First-principles data

Formula	Symmetry	System	Theory	Remark	Result	experiment
Mn2Sc2O7	Fd-3m	-	r²SCAN	-	D_calc 4.71 g cm⁻³; decomposition energy (negative if stable) -25 meV atom⁻¹; cohesive energy (E_coh) 5.99 eV per atom	-
rock salt GaTe	Fm-3m	(100)-oriented surface	r²SCAN	-	surface energy γ 0.23 J m-2	-
rhombohedral Laves phase Sm2Rh3Ga	-	-	r²SCAN	4f moments left out	total magnetic moment per atom 0.00 μ_B/atom	-
MgZn31O16Se16	C2	-	r2SCANh	-	volume per atom 16.4 Å3/atom	-
Mn2Fe	I4/mmm	-	r²SCAN	-	ΔHf 0.08 eV per atom	-
Cu8Ag	I4/mmm	(001)-oriented surface	r²SCAN	-	r2SCAN-calculated adsorption energy E_ads for H2O -0.39 eV; r2SCAN-calculated adsorption energy E_ads for NH3 -0.70 eV; r2SCAN adsorption energy difference (H2O minus NH3) 0.318 eV	-
Fe4CoGa2	R-3m	(10-17) surface	r²SCAN	-	surface energy γ 1.85 J m-2	-
Pt2NiGe	Fmmm	(311)-oriented surface, nonmagnetic calculation	r²SCAN	-	surface energy γ 1.63 J m-2	-
Zr2TiN	R-3m	-	r²SCAN	-	largest atomic magnetic moment 1.11 Bohr magnetons; spontaneous magnetization 0.00 T; absolute spin polarisation at the Fermi level 0.00 %; ferromagnetic stabilization energy relative to the lowest competing magnetic order -81 meV per magnetic atom	-
BaRu2O8	C2/m	-	r²SCAN	the magnetic order is undecided	total magnetic moment per atom 0.18 μ_B/atom	-
CdC2Se2O6F6	R-3	-	HSE06+D3	-	calculated electronic band gap 5.47 eV	-
CdGa4As4S	R3m	-	r2SCAN+rVV10	-	hole effective mass in the heaviest direction 6.44 m₀; splitting between the top two valence bands at the VBM 0.00 eV; minimum energy spacing between the highest and second-highest valence bands near the band edge 0.00 eV; depth of the highest opposite-spin valence state below the valence band maximum 0.00 eV	-
LiDySe2	R-3m	(0001)-oriented surface	r2SCAN+rVV10	may be polar	surface energy γ 1.16 J m-2	-
Rh2WO6	P42/mnm	copper at an interstitial site	r²SCAN	-	binding energy of a single interstitial Cu atom -2.33 eV; relaxation volume of one Cu interstitial 10.0 Å³; ΔM_tot of the cell on adding one Cu atom 0.00 Bohr magnetons	-
AlHf4N3	P63/mmc	-	GGA-PBEsol	-	D_calc 12.13 g cm⁻³; decomposition energy (negative if stable) -2 meV atom⁻¹; electronic DOS g(EF) 0.23 per eV per atom	-
Y6Ga3O2	I4/mmm	-	r2SCAN+rVV10	-	modulus of rigidity (G) 43 GPa; Young's modulus 110 GPa	-
CaMg2Bi2	P3m1	-	r²SCAN	-	ΔHf -0.48 eV per atom	-
layered perovskite Ca3Ti2O7	-	-	PBE0	-	ΔHf -3.25 eV per atom	formation enthalpy = -3950.5 kJ/mol, or -3.412 eV/atom (298 K)
Ca3Tl2Ge3	Pnma	(012)-oriented surface	r²SCAN	-	surface energy γ 0.68 J m-2	-
GdIBr2	C2/m	(001)-oriented surface	r2SCAN+rVV10	-	CO adsorption energy with the functional used in this calculation -0.088 eV; bond length of adsorbed CO 1.127 Å	-
KSr4(BO3)3	Ama2	(211)-oriented surface	r²SCAN	may be polar	surface energy γ 0.98 J m-2	-
PdTl2	I4/mcm	-	r²SCAN	-	D_calc 12.60 g cm⁻³; decomposition energy (negative if stable) 5 meV atom⁻¹; cohesive energy (E_coh) 2.91 eV per atom; electronic DOS g(EF) 0.41 per eV per atom	-
Sm2Cu2Tl	P4/mbm	-	r²SCAN	4f moments left out	total magnetic moment per atom 0.00 μ_B/atom	-
Cu2GeTe2S	Imm2	-	r²SCAN	-	modulus of rigidity (G) 26 GPa; Young's modulus 69 GPa	-